DFT results

When an O atom (bonded to 2 Ga and 2 Zn; to 2 Ga and 1 Zn without the defect; 3.65 Å from the defect) at interstitial H (charge -1; as a hydroxyl; nearest metals Zn at 2.4 Å, Zn at 2.4 Å, Zn at 2.5 Å, In at 2.7 Å and Ga at 2.8 Å) in InGaZnO4 in the amorphous phase is calculated with LAK on r²SCAN geometries (remark: such values missed their lab check; a learned potential made the glass; metals trap two of the electrons, and in HSE06 such forms are almost never as stable as charge +1; includes a lasting rearrangement of the glass), the ¹⁷O NMR quadrupolar coupling parameter C_Q is -2.72 MHz.